Simulation summary

r²SCAN with HSE06 band edges gives interstitial Cu in Ag3Cu3P2S8 (P1) (in the growth that favours it most) (remark: further charges may be stable) a defect formation energy ΔHD,q (q = +1, EF = EV) of 0.46 eV and a defect formation energy ΔHD,q (q = -1, EF = EV) of 3.90 eV.